First-principles data

Calculations on tetragonal Ba2TlSbO6 (No. 87) (at 4 GPa) with HSE12s+SOC yield a calculated electronic band gap of 2.07 eV.
Calculations on orthorhombic potassium platinum selenide K2PtSe2 (No. 71) with hybrid DFT (HSE06) yield a calculated electronic band gap of 1.99 eV.
Calculations on tetragonal CHN with DFT (LDA) yield a calculated electronic band gap of 6.03 eV.
Calculations on orthorhombic Cu2GeSSe2 (No. 36) (+2.4% biaxial strain in the (010) plane) with hybrid DFT (HSE06) yield a calculated electronic band gap of 0.91 eV.